First-principles data

Formula	System	Theory	Remark	Result
β-Si3N4(0001) termination carrying 6.0 NH2 + 6.0 NH per nm²	O atom (in a molecule with no bond to the surface; bonded to C; accepting an H bond from N) of intact adsorbed EtCOOH, areal coverage of 0.67 per square nanometer	r2SCAN+rVV10	-	O–C bond length 1.22 Å; H···A hydrogen-bond length (accepted from N) 2.18 Å; height relative to the topmost heavy atom of the surface before adsorption 2.3 Å
Pd(111) (clean surface)	O atom (in CO; bonded to C) of reacted Mo(CO)6 (split into C5MoO5 (on Pd) and CO (on Pd)), areal coverage of 0.95 per square nanometer	r2SCAN+rVV10	other products may be lower	O–C bond length 1.17 Å; height relative to the topmost heavy atom of the surface before adsorption 2.6 Å
hydroxylated α-Al2O3 (0001) facet with bridge-bonded OH at a surface concentration of 15.3/nm²	O atom (in a molecule with no bond to the surface; bonded to C; accepting 2 H bonds from O) of intact adsorbed 2,2,6,6-tetramethyl-3,5-heptanedione (enol), areal coverage of 0.73 per square nanometer	r2SCAN+rVV10	-	O–C bond length 1.25 Å; shortest H-bond length H···A (accepted from O) 1.62 Å; height relative to the topmost heavy atom of the surface before adsorption 2.5 Å
hydroxylated wurtzite ZnO(0001) surface with 5.6 OH per nm² in bridge sites	O atom (in C3H9O3Sn; bonded to C and Sn, and to Zn of the surface) of the adsorbed product of the step O-H* + Sn(OMe)4 → O-Sn(OMe)3* + MeOH, areal coverage of 0.92 per square nanometer	r2SCAN+rVV10	the slab has an unscreened polarization field; the product may have lower forms	O–C bond length 1.41 Å; O–Sn bond length 2.08 Å; length of the O-Zn bond to the substrate 2.01 Å; height relative to the topmost heavy atom of the surface before adsorption 0.7 Å
Cu(100) (clean surface)	O atom (in C5MoO5; bonded to C; one of 5 alike) of reacted Mo(CO)6 (split into C5MoO5 (on Cu) and CO (on Cu)), areal coverage of 0.99 per square nanometer	r2SCAN+rVV10	other products may be lower	O–C bond length 1.16 Å; height relative to the topmost heavy atom of the surface before adsorption 2.8 Å
pristine Si0.5Ge0.5(100) with buckled dimers in a p(2×2) arrangement	O atom (bonded to C) of intact adsorbed CO, areal coverage of 0.82 per square nanometer	r2SCAN+rVV10	one random arrangement of the alloy	O–C bond length 1.14 Å; height relative to the topmost heavy atom of the surface before adsorption 1.8 Å